Calculated properties

Crystal	Space group	System	measured	Method	Remark	Result
Al3BP4	P-4m2	-	-	DFT-PBEsol	-	Debye temperature from elastic constants 590.1 K
TiPt2S3Se3	P3m1	-4.5% biaxial strain in the (0001) plane, other dimensions held	-	rev-vdW-DF2	-	D(E) averaged from about 0.2 eV below to about 0.2 eV above EF 0.158 states/eV per atom
Li2UO4	I4/mmm	-	Li2UO4 (Pnma): formation enthalpy -1968.2 kJ/mol (298.15 K, weighted average of two calorimetric cycles, solution calorimetry)	MACE-MPA-0 (machine-learned potential)	-	ΔHf -2.70 eV/atom
NbPdGe	P63/mmc	-	-	mBEEF	-	ΔHf -0.47 eV/atom
YScAuAg	P4mm	-	-	WC	-	calculated Eg 0.00 eV
SnSiGe2	P-4m2	at 1 GPa	-	DFT-r2SCAN	-	atomic volume 24.4 Å3/atom
Mg2Zn2S3Te	Cmmm	-	-	DFT-r2SCAN	-	ΔHf -0.98 eV/atom
YGeNO2	Imma	-	-	MACE-MPA-0+D3(BJ) (machine-learned potential)	without LO-TO splitting	highest optical phonon frequency at Γ 754 cm^-1